Simulation summary

Q: What does r²SCAN give for a Zn atom (bonded to 4 O; 3.18 Å from the defect) at interstitial H (charge -1; as H on metal; nearest metals Ga at 1.5 Å, Ga at 2.5 Å, Ga at 2.6 Å, Zn at 3.2 Å and Ga at 3.4 Å) in low-density amorphous InGaZnO4 (5.53 g/cm³) (remark: such values missed their lab check; a learned potential made the glass; usually not the lowest form at this charge; includes a lasting rearrangement of the glass; the sign means little, as η is near 1)?
A: The ⁶⁷Zn NMR quadrupolar coupling parameter C_Q is -14.2 MHz and the asymmetry η_Q of the quadrupole coupling tensor is 0.98.